First-principles data

α-GaN, interstitial hydrogen, charge +1, atom: N with 1 H at 1.01 Å and 3 Ga at 1.95 Å, 1.0 Å from the defect by r2SCAN meta-GGA => ground-state partial charge on nitrogen from Bader analysis -1.43 e, defect-induced change in the Bader charge on nitrogen 0.18 e
Ru(0001) surface with a monolayer of hydrogen adsorbed at fcc hollow sites, N atom (in C7H20NSi, which has no bond to the surface; bonded to H, 2 C and Si) of reacted SiMe3(NEt2) (turned into C7H20NSi (with H from the slab, with no bond to the surface)), adsorbed at a surface density of 0.99 × 10¹⁴ per cm² by r²SCAN on r²SCAN+rVV10 geometries (remark: other products may be lower; the hole is probably overscreened in this small cell; a charge-transfer final state, so the main line may lie higher) => Bader charge on N in the core-hole state, including the charge of the hole -1.32 e, core-hole-induced increase in the adsorbate's Bader electron count (overestimates CT) 0.46
β-Si3N4 [P63/m], vanadium-for-silicon substitution, net charge +1 e by r2SCAN meta-GGA => ⟨q_Bader⟩ over 4 N atoms at 1.8 Å from the defect centre -1.88 e, ⟨q_Bader⟩ over 3 Si atoms at 3.0 Å from the defect centre 3.08 e, Q_N (Bader, single atom at r = 3.0 Å from the defect centre) -2.31 e, ⟨q_Bader⟩ over 5 Si atoms at 3.1 Å from the defect centre 3.08 e, Q_N (Bader, single atom at r = 3.2 Å from the defect centre) -2.31 e, Q_N (Bader, single atom at r = 3.4 Å from the defect centre) -2.31 e
clean TiN(100), N atom (bonded to 2 C and Si) of intact adsorbed SiH(NMe2)3, adsorbed at a surface density of 0.86 × 10¹⁴ per cm² by r²SCAN on r²SCAN+rVV10 geometries => initial-state Bader charge of N (no core hole) -1.52 e
bare Rh(111) slab, N atom (bonded to 2 H and C, and to Rh of the surface) of intact adsorbed MeNH2, adsorbed at a surface density of 1.01 × 10¹⁴ per cm² by r²SCAN on r²SCAN+rVV10 geometries => initial-state Bader charge of N (no core hole) -1.13 e, Bader charge on N in the core-hole state, including the charge of the hole -1.26 e, core-hole-induced increase in the adsorbate's Bader electron count (overestimates CT) 0.48
hafnon (HfSiO4), defect pair of a nitrogen-for-oxygen substitution and a nitrogen-for-oxygen substitution, charge 0, atom: N with 1 N at 1.53 Å, 1 Si at 1.69 Å and 1 Hf at 2.06 Å, part of the defect by r2SCAN meta-GGA => ground-state partial charge on nitrogen from Bader analysis -1.36 e
hydroxylated h-La2O3(0001) with 10.0 OH nm⁻², N atom (in C6H16HfN2; bonded to 2 C and Hf; one of 2 alike) of the adsorbed product of the step O-H* + O-Hf(NEtMe)3* → (O)2Hf(NEtMe)2* + HNEtMe (earlier: Hf(NEtMe)4 binds at O-H and loses NEtMe as HNEtMe), adsorbed at a surface density of 0.83 × 10¹⁴ per cm² by r²SCAN on r²SCAN+rVV10 geometries (remark: one of several forms of this termination; the surface is metastable, as it has a lower form; the product may have lower forms; a little less sure, as it converged slowly) => Bader charge on N in the core-hole state, including the charge of the hole -1.20 e, core-hole-induced increase in the adsorbate's Bader electron count (overestimates CT) 0.20
amorphous HfO2 bearing 6.7 OH groups per square nanometer, N atom (bonded to 3 C, and to Hf of the surface) of intact adsorbed NMe3, adsorbed at a surface density of 0.84 × 10¹⁴ per cm² by r²SCAN on r²SCAN+rVV10 geometries (remark: one small patch, and a learned potential made the glass) => initial-state Bader charge of N (no core hole) -1.16 e, Bader charge on N in the core-hole state, including the charge of the hole -1.15 e, core-hole-induced increase in the adsorbate's Bader electron count (overestimates CT) 0.14